Simulation summary

## amorphous TiO<sub>2</sub> with 4.1×10¹⁴ OH/cm², reaction O-H* + Hf(NMe2)4 → O-Hf(NMe2)3* + HNMe2 (Hf(NMe2)4 = tetrakis(dimethylamido)hafnium) at a full inhibitor layer of butylphosphonic acid (bound by BuPO3H2 + OH* → PC4H10O3* + H2O; 3.4 per nm²), less one molecule per cell,, cell footprint 1.46 nm², gas pressure set to 10 Pa
transition-state theory on r2SCAN+rVV10 results
remark: not checked against measurements; an unconfirmed saddle; one patch of a glass that a learned potential made; the reference layer relaxed to a lower form; the separated products may be too high; with estimated vibrations
log10 of the net rate per site in s⁻¹, ignoring competing reactions (150 °C): -12.4
log10 of the net rate per site in s⁻¹, ignoring competing reactions (250 °C): -10.3
log10 of the net rate per site in s⁻¹, ignoring competing reactions (350 °C): -8.9

## the gas-phase reaction ZnEtCl → ZnCl + Et
a collision-limit estimate on PBE0-D3(BJ) results
remark: not checked against measurements
log10 of an upper bound on the high-pressure rate constant in s⁻¹ (200 °C): -11.6
log10 of an upper bound on the high-pressure rate constant in s⁻¹ (300 °C): -6.3
log10 of an upper bound on the high-pressure rate constant in s⁻¹ (400 °C): -2.6

## MgO [Fm-3m], recoiling O atom, bonded to 6 Mg, 184-atom cell at 0 K, kicked along [0.2 -0.44 1], 26° from pointing at a bonded neighbour, on a line that passes 0.8 Å from the Mg atom 4.6 Å ahead
r2SCAN molecular dynamics results
remark: this method missed its lab check in oxides; from the kinematics of one head-on collision with a free atom
minimum H ion energy to give the threshold recoil (for any lasting damage): 184 eV
minimum He ion energy to give the threshold recoil (for any lasting damage): 64.0 eV
minimum B ion energy to give the threshold recoil (for any lasting damage): 42.6 eV
minimum F ion energy to give the threshold recoil (for any lasting damage): 41.3 eV
minimum Ar ion energy to give the threshold recoil (for any lasting damage): 50.2 eV
minimum As ion energy to give the threshold recoil (for any lasting damage): 70.7 eV

## isolated Cl⁰–Lu⁰ atom pair, different orbitals for different spins, lowest state found
scalar-relativistic r2SCAN results
remark: spin-contaminated, so the true ground state's may differ
net number of unpaired spins (1 Å apart): 0.00
net number of unpaired spins (1.1 Å apart): 2

## a free-standing (111) film of 5 cation layers cut from monoclinic (P21/c) HfO2, with 1 H2O taken up on each face per 49 Å² cell
LDA on r2SCAN+rVV10 geometries results
remark: not checked against measurements; sensitive to the arrangement of H
magnitude of the difference between its faces' vacuum levels: 0.00 eV

## gas-phase dissociative ionization e⁻ + Ru(chd) → Ru⁺ + chd + 2 e⁻, chd: 1,3-cyclohexadiene
ωB97M-V//ωB97X-D3(BJ) results
remark: not checked against measurements; unsure, as CCSD(T) disagrees; an atom's spin-orbit lowering may be too small
thermochemical threshold energy at 0 K: 9.14 eV

## isolated Cl⁰–Br⁰ atom pair, lowest-lying state found, central collision (b = 0), energy in the centre-of-mass frame
scalar-relativistic CCSD(T) results
remark: not checked against measurements
distance of closest approach (at 1 eV): 1.717 Å
distance of closest approach (at 3 eV): 1.642 Å
distance of closest approach (at 10 eV): 1.488 Å
distance of closest approach (at 30 eV): 1.289 Å
distance of closest approach (at 100 eV): 1.028 Å
distance of closest approach (at 300 eV): 0.763 Å

## a-In–Ga–Zn–O with cation ratio In:Ga:Zn = 1:1:2, O atom (bonded to 2 In, 1 Ga and 1 Zn; 3.14 Å from the defect) at an O vacancy holding one H (charge +1; as H on metal; the missing O was bonded to 1 In, 1 Ga and 2 Zn; nearest metals Zn at 1.6 Å, In at 2.0 Å, Ga at 2.5 Å, Zn at 3.1 Å and Zn at 3.3 Å)
LAK on r2SCAN geometries results
remark: such values missed their lab check; a learned potential made the glass; includes a lasting rearrangement of the glass
quadrupole coupling C_Q of ¹⁷O: -3.50 MHz

## amorphous indium gallium oxide with an atomic In:Ga ratio of 1:2, O atom (bonded to 1 In and 2 Ga; 3.05 Å from the defect) at interstitial H (charge -1; as a hydroxyl; nearest metals Ga at 2.3 Å, Ga at 2.6 Å, Ga at 2.7 Å, In at 2.8 Å and Ga at 3.1 Å)
r²SCAN results
remark: not checked against measurements; a learned potential made the glass; metals trap two of the electrons, and in HSE06 such forms are almost never as stable as charge +1; includes a lasting rearrangement of the glass; without the cell's charged background, about 0.2 eV higher per unit of positive charge; with the core hole its sign may differ
initial-state O 1s binding-energy shift (relative to its element's mean in the defect-free film): 0.44 eV
initial-state O 1s binding-energy shift (relative to the same atom without the defect): 0.02 eV

## a 5-atom Cu cluster on bare θ-TaN(0001), ending in Ta, unreacted with the surface
r2SCAN+rVV10 results
remark: this method missed its lab check; a larger cell may hold a lower, longer shape; the program warned about an electronic state; the slab's magnetism may be an artefact
energy of the heaped or upright form less the flat-lying form: 1.50 eV

## bare TiN(100), reaction Mo(MeCp)(CO)2(NO) → O* + C8H7MoNO2* (Mo(MeCp)(CO)2(NO) = dicarbonyl(methylcyclopentadienyl)(nitrosyl)molybdenum) at a full inhibitor layer of acetylacetone (enol) (bound by Hacac → C5H7O2* + ½ H2; 3.4 per nm²), less one molecule per cell,, 1.78 nm² cell, gas at 10 Pa
transition-state theory on r2SCAN+rVV10 results
remark: not checked against measurements; from a constrained structure, not a true saddle; the rate leaves out the wait in a deeper state, so may be far too fast; the top may be a constrained point on the way into the layer; with estimated vibrations
log10 of the net rate per site in s⁻¹, ignoring competing reactions (150 °C): -2.0
log10 of the net rate per site in s⁻¹, ignoring competing reactions (250 °C): -2.2
log10 of the net rate per site in s⁻¹, ignoring competing reactions (350 °C): -2.3

## TS of the addition reaction MoO<sub>2</sub>Cl<sub>2</sub>(g) + H<sub>2</sub>O(g) → MoO(OH)<sub>2</sub>Cl<sub>2</sub>(g), on the singlet potential energy surface
ωB97X-D3(BJ) results
magnitude of the imaginary frequency: 1442 cm-1
total Hirshfeld charge on the first reactant's atoms: -0.02 e

## Sc-substituted wurtzite AlN (41.7% cation-site substitution), (0001)-oriented film at -3% epitaxial strain, biaxial, one Al<sub>28</sub>Sc<sub>20</sub>N<sub>48</sub> special quasirandom structure, uniform switching through the hexagonal layered (h-BN-type) phase
r2SCAN+rVV10 results
volume per cation site (at the transition state): 20.68 Å³
c/a ratio (at the transition state): 1.445
calculated band gap (at the transition state): 1.65 eV

## Gd-substituted wurtzite AlN (8.33% cation-site substitution), film orientation (0001), +3% biaxial strain, single quasi-random Al<sub>44</sub>Gd<sub>4</sub>N<sub>48</sub> supercell, mono-domain
r²SCAN results
remark: not checked against measurements
elastic constant C11: 308 GPa
elastic constant C12: 100 GPa
elastic constant C13: 105 GPa
elastic constant C33: 266 GPa
elastic constant C44: 119 GPa

## gas-phase ion-pair dissociation e⁻ + RuF2Cl → RuF2⁺ + Cl⁻ + e⁻
r2SCAN-D4//ωB97X-D3(BJ) results
remark: not checked against measurements
thermochemical threshold energy at 0 K: 9.40 eV

## zinc blende Al0.75Sc0.25N with P on 8.33% of the anion sites, zero stress, one Al<sub>36</sub>Sc<sub>12</sub>P<sub>4</sub>N<sub>44</sub> special quasirandom structure (SQS)
PBEsol results
remark: not checked against measurements
energy relative to the wurtzite phase: 104.2 meV per formula unit

## amorphous InGaZnO<sub>4</sub> (a-InGaZnO<sub>4</sub>), In atom (bonded to 5 O; 3.46 Å from the defect) at interstitial H (charge +1; as a hydroxyl; nearest metals Ga at 2.4 Å, Zn at 2.5 Å, In at 2.7 Å, Ga at 2.8 Å and In at 3.1 Å)
HSE06 on r2SCAN geometries results
remark: such values missed their lab check, which had only other elements; a learned potential made the glass
quadrupole coupling C_Q of ¹¹⁵In: 302 MHz

## amorphous Al<sub>2</sub>O<sub>3</sub> with 7.2×10¹⁴ OH/cm², reaction O-H* + MoCp2H2 → O-MoH2(C5H5)* + CpH (MoCp2H2 = bis(cyclopentadienyl)dihydridomolybdenum) at a full inhibitor layer of aniline (bound by aniline + OH* → C6H6N* + H2O; 4.5 per nm²), in-plane cell area 1.11 nm²
r2SCAN+rVV10 results
remark: not checked against measurements; from a constrained structure, not a true saddle; one patch of a glass that a learned potential made; the slab has a lower form
transition-state energy (relative to the separated reactants): 7.30 eV
activation barrier (from the adsorbed state): 7.80 eV
shift of the transition-state energy by the inhibitor (inhibited less uninhibited surface, each at its best site): 6.69 eV

## gas-phase ion-pair formation e⁻ + SiMe(NH2)2 → Si(NH2)2⁺ + CH3⁻ + e⁻
PBE0-D3(BJ)//ωB97X-D3(BJ) results
remark: not checked against measurements
thermochemical threshold energy at 0 K: 9.92 eV

## La-substituted wurtzite Al<sub>0.67</sub>Sc<sub>0.33</sub>N (16.7% cation-site substitution), (0001) film, -2% biaxial strain, one Al<sub>24</sub>Sc<sub>16</sub>La<sub>8</sub>N<sub>48</sub> SQS
r2SCAN+rVV10 results
effective coordination number of Al: 3.9
mean bond length of Al: 1.911 Å
effective coordination number of Sc: 4.0
mean bond length of Sc: 2.098 Å
effective coordination number of La: 4.1
mean bond length of La: 2.367 Å

## 2H-WSe<sub>2</sub>, Ni at an interstitial site (Ni<sub>i</sub>), μ<sub>i</sub> = μ<sub>i</sub>(pure element) for every species
r2SCAN+rVV10 with HSE06 band edges results
remark: a lower state may be missing; not checked against measurements
formation energy with Fermi level in mid gap: 1.14 eV
most stable charge with Fermi level in mid gap: 0.00 e

## Si(001)/Si<sub>2</sub>N<sub>2</sub>O system, Si dangling bond (backed by three Si, a centre of the Pb family) near the interface, 0.8 Å into the Si from interface 1, total charge 0, reaction: Si-H + H2O → Si-OH + H2
HSE06 results
remark: one path at one site in one model; the bonds that change differ from those named; not checked against measurements
energy of the initial state relative to the neutral passivated site alone and H2O in the gas: 0.20 eV
energy of the transition state relative to the neutral passivated site alone and H2O in the gas: 2.30 eV
energy of the final state relative to the neutral passivated site alone and H2O in the gas: 0.10 eV

## non-crystalline SiO<sub>2</sub>, one HCl molecule, most favorable site in one cell, center to nearest glass atom 3.31 Å before insertion, shortest contact after insertion 2.06 Å for H–O, no thermal motion
r2SCAN+rVV10 results
remark: a learned potential made the glass
Bader charge of the molecule: -0.01 e
bond length in the molecule: 1.291 Å
largest displacement of an atom of the glass: 0.04 Å
strain energy of the glass: 0.02 eV

## the gas-phase dissociative ionization e⁻ + GaH2Cl → GaH2 + Cl⁺ + 2 e⁻
CCSD(T)//ωB97X-D3(BJ) results
remark: not checked against measurements
thermochemical threshold energy at 0 K: 17.46 eV